Simulation summary

At the r2SCAN + SOC level, Ca2Mn2Si2C (C2/m) shows a magnetocrystalline anisotropy coefficient of 0.027 MJ/m³ and an anisotropy energy E_ani of 0.010 meV per magnetic atom. At the hybrid DFT (HSE06) level, Cs₂Co₂Cl₇ (C2/m) shows a largest absolute integrated magnetization in any Co atomic sphere of 2.98 Bohr magnetons and a largest absolute integrated magnetization in any Cl atomic sphere of 0.20 Bohr magnetons. At the DFT (r2SCAN) level, Ag2MnAuCl6 (P1) shows a Dsw of 81 meV Å² and an Aex of 0.56 pJ/m. At the r2SCAN+U+rVV10 shifted to the HSE06 gap level, MnGeO2Br (P21/m) shows an optical absorption coefficient for vertical transitions at a wavelength of 589 nm of 25 per μm. At the r2SCAN with HSE06 band edges level, W on Sb's site in AgGeSbO5 (C2/c) (in the growth that favours it most) (remark: further charges may be stable) shows a formation energy at the VBM for charge state +1 of -0.70 eV and a formation energy at the VBM for charge state 0 of 1.37 eV. According to DFT (r2SCAN), the Mössbauer hyperfine parameters of 193Ir in NiIr₂ (P3̄m1) has a quadrupole splitting ΔEQ of Ir of 0.35 mm/s, a principal component of the electric field gradient at the iridium site of 2.26 ×10²¹ V/m² and a quadrupole asymmetry parameter for iridium of 0.00. At the DFT (r2SCAN) level, La3Mg2Pt2AuIn (Amm2) shows a principal component of the electric field gradient at the platinum site of 31.5 ×10²¹ V/m² and a quadrupole asymmetry parameter for platinum of 0.30. At the DFT (r2SCAN) level, Tm₂NpN₄ (Pbam) (remark: 4f levels left out) shows a heat of formation with spin-orbit effects included of -1.833 eV per atom. According to DFT (r2SCAN), La₂Ir₃AuSi₄ (P4̄m2) has an Au quadrupolar coupling magnitude of 113 MHz and a highest NQR transition frequency for Au of 56.4 MHz. According to r2SCAN+rVV10 with HSE06 band edges, Pbcm TlF(001) on Fm-3m PbF2(110) has an electron barrier from PbF₂ into TlF of -1.26 eV. According to r2SCAN with HSE06 band edges, Sb on Ge's site in Ag2GeO3 (P212121) has an ε(+1/0) − Ev of 1.23 eV and an Ec − ε(+1/0) of 0.08 eV. At the r2SCAN + SOC level, Y₂Mn₂Cu₁₅ (R3̄m) shows an orbital moment μL of Mn for spins parallel to the c axis of 0.009 Bohr magnetons and an orbital magnetic moment of manganese with spins along the a axis of 0.010 Bohr magnetons. According to DFT (r2SCAN), CaHgPb (P6₃/mmc) has a principal component of the electric field gradient at the mercury site of 22.7 ×10²¹ V/m² and a quadrupole asymmetry parameter for mercury of 0.00. At the DFT (r2SCAN) level, Mn_{Sn} in non-crystalline O₆₆.₆₇Sn₃₃.₃₃ (mean over sites, Fermi level at the valence band's top, against δ-Mn and grey Sn) (remark: the same calculation in HSE06 failed its lab check; a learned potential made the glass; only 2 of 6 sites gave a value) shows a formation energy in charge state -2 of 3.85 eV. According to r2SCAN+U, MgCo₃FeO₈ (C2/m) has a pressure coefficient of the band gap dE_g/dP of -14.3 meV/GPa, a computed hydrostatic deformation potential of the gap (dE_g/dlnV) of 1.50 eV, a computed derivative of the smallest direct gap with respect to ln V of 1.76 eV and a d(log moment)/d(log volume) of 0.23. At the r2SCAN+rVV10 with HSE06 band edges level, the Y (0001)–monolayer PbI₂ interface (remark: the sheet didn't stay whole; this method failed a lab check: a barrier's change between two contacts, against spectra) shows an electron injection barrier of 1.482 eV.